We ran r2SCAN ΔSCF on r2SCAN+rVV10 geometries on a surface Co atom (bonded to 7 Si, and to C of the adsorbate; 0.3 Å below the adsorbate-free surface's top heavy atom) beside reacted COS (split into CO (on Co) and S (on Co and Si)) on bare CoSi2(111), ending in a Si-Co-Si trilayer (coverage 0.91 per nm²) (remark: its lab check passed, but had no case like this; other products may be lower) and found that its XPS chemical shift of Co 2p3/2 from the substrate component is 0.57 eV, its ΔBE_initial(Co 2p3/2) vs. substrate peak is 0.67 eV and its ΔBE_final(Co 2p3/2) vs. substrate peak is -0.10 eV.
When adsorbed Sc(CH3C(O)CHC(CH2)O) on Al3Sc(111) with mixed Al/Sc termination is calculated with RPBE//rev-vdW-DF2 (remark: the same calculation in rev-vdW-DF2 missed its lab check), the formation energy referenced to solid Sc and gas-phase CH4, H2O and H2 is 4.33 eV.
When the gas-phase reaction AlH2I → AlH + HI is calculated with r2SCAN-D4//ωB97M-V (remark: not checked against measurements; the saddle lies below the separated products), the one-step enthalpy of the transition state relative to the reactants at 298 K is 235.1 kJ/mol.
We ran HSE06 on O interstitial defect near the interface between SiO2 and the underlying Si3N4 (0.5 Å from interface 1 in a-Si3N4, bonded to 2 Si for q = +1 and to 2 Si for q = -2) (remark: one site in one model; the defect moves or rebonds away from this site; its depth differs with its charge; this method missed its lab check) and found that its (-1/-2) charge transition level above the a-SiO2 VBM is 4.27 eV and its trap level (-1/-2) below EC of a-SiO2 is 3.21 eV.
When a vacancy of Ga in zinc-blende GaP in F-43m (charge -1, spin 1, about C3v symmetry, nucleus: Ga with 4 P at 2.36 to 2.37 Å, 4.58 Å from the atom with the most spin, mean of 6 alike) is calculated with DD-PBE0 on HSE06 geometries, the integrated spin magnetization in the atom's Voronoi volume is -0.001 electrons.
We ran r2SCAN+rVV10 on one H2 molecule in amorphous phase of Si3N4 (at rest in the lowest-energy site of one cell, centered 2.68 Å from the nearest atom of the pristine glass, shortest contact H–N 2.50 Å) (remark: a learned potential made the glass; for the intact gas, which may also react with the glass) and found that its harmonic vibrational frequency of the guest's highest mode with the glass atoms frozen is 4340 1/cm, its ω_harm of the guest (2nd highest mode, fixed host) is 520 1/cm, its 3rd highest harmonic normal-mode frequency of the gas species with the glass network fixed is 490 1/cm, its 4th highest harmonic vibrational wavenumber of the guest in the rigid glass is 420 1/cm, its 5th highest harmonic vibrational wavenumber of the guest in the rigid glass is 390 1/cm and its 6th highest harmonic vibrational wavenumber of the guest in the rigid glass is 370 1/cm.
We ran RPBE//r2SCAN+rVV10 on a neutral Si atom on Ga's site in hydrogen-covered GaN(000-1) (three out of four top-layer atoms carry H, 1.05 nm² simulation cell) (remark: r2SCAN+rVV10 missed its lab check; its electronic state is in doubt; the polar slab has an unscreened field) and found that its total-energy difference E_2nd layer − E_6th layer is -0.17 eV.
We ran r2SCAN on a Zn atom (bonded to 4 O; 2.46 Å from the defect) at interstitial H (charge -1; as a hydroxyl; nearest metals Zn at 2.4 Å, Zn at 2.5 Å, In at 2.6 Å, In at 2.6 Å and In at 2.7 Å) in amorphous oxide with a metal composition of In:Ga:Zn = 2:1:3 (remark: not checked against measurements; a learned potential made the glass; metals trap two of the electrons, and in HSE06 such forms are almost never as stable as charge +1; includes a lasting rearrangement of the glass; without the cell's charged background, about 0.2 eV higher per unit of positive charge; with the core hole its sign may differ) and found that its initial-state contribution to the Zn 1s binding energy shift from the average over Zn atoms in the defect-free film is -0.16 eV and its Zn 1s binding energy shift in the initial-state approximation, relative to the same atom without the defect is -0.03 eV.
When a SrTiO3–SrHfO3 perovskite superlattice with (001) orientation (1 and 1 cation planes in turn, stress-free, space group Pc, pseudocubic axes a ≤ b) is calculated with LDA (remark: not checked against measurements; its symmetry isn't settled), the unit-cell dimension a is 3.942 Å, the b-axis lattice constant is 3.942 Å, the cell parameter along the c axis is 3.965 Å, the V/Z is 61.59 Å^3, the average inter-octahedral bond angle at the shared anions is 163.0 deg and the maximum absolute deviation of the lattice angles α, β, γ from 90° is 0.1 deg.
We ran r2SCAN+rVV10//rev-vdW-DF2 on the reaction MoHCp(CO)3(g) + 5 O2(g) → Mo(s) + 5 CO2(g) + 3 CO(g) + 3 H2(g) (remark: this method missed its lab check, putting depositions too far uphill) and found that its electronic energy change of the reaction, ΔE is -16.91 eV, its reaction Gibbs energy at 200 °C with all gaseous species at partial pressures of 1 bar is -20.36 eV, its reaction Gibbs energy at 300 °C with all gaseous species at partial pressures of 1 bar is -20.99 eV and its reaction Gibbs energy at 400 °C with all gaseous species at partial pressures of 1 bar is -21.62 eV.
When layered hexagonal (held flat) Zn0.67Mg0.33O with Y on 8.33% of the cation sites and compensating vacancies on 4.17% of the cation sites (stress-free, one quasi-random Zn26Mg16Y4O48 cell) is calculated with HSE06 on r2SCAN+rVV10 geometries (remark: not checked against measurements), the ΔE relative to wurtzite is 58.7 meV per formula unit.
We ran rev-vdW-DF2 on B20 PdAl and found that its shortest Al-Al interatomic distance is 3.022 Å, its shortest Al-Pd interatomic distance is 2.568 Å and its shortest Pd-Pd interatomic distance is 3.008 Å.
We ran B2GP-PLYP-D3(BJ)//ωB97X-D3(BJ) on gaseous WO2(NH2)2 (name: diamidodioxotungsten) (remark: not checked against measurements; spin-contaminated) and found that its vertical IP is 9.92 eV.
When a Zn atom (bonded to 4 O; to 5 O without the defect; 3.52 Å from the defect) at an O vacancy holding two H (charge 0; as two H on metals; the missing O was bonded to 3 In and 1 Zn; nearest metals Zn at 1.9 Å, In at 2.1 Å, In at 2.2 Å, In at 2.7 Å and Zn at 3.2 Å) in amorphous indium-zinc oxide (1:1 In:Zn) is calculated with LAK on r2SCAN geometries (remark: such values missed their lab check; a learned potential made the glass; the sign means little, as η is near 1), the ⁶⁷Zn NQCC (C_Q) is 19.5 MHz.
We ran ωB97M-V//ωB97X-D3(BJ) on the gas-phase dissociation H3PO4⁺ → HOPO2OH + H⁺ (parent molecule: phosphoric acid) (remark: not checked against measurements) and found that its energy of dissociation at 0 K is 7.82 eV.
We ran LAK on r2SCAN geometries on a Zn atom (bonded to 4 O; 3.45 Å from the defect) at interstitial H (charge -1; as H on metal; nearest metals Zn at 1.6 Å, Zn at 1.9 Å, Zn at 2.4 Å, Zn at 2.4 Å and Zn at 2.9 Å) in amorphous indium-zinc oxide (1:5 In:Zn) (remark: such values missed their lab check; a learned potential made the glass; usually not the lowest form at this charge; the sign means little, as η is near 1) and found that its ⁶⁷Zn NQCC (C_Q) is 9.9 MHz.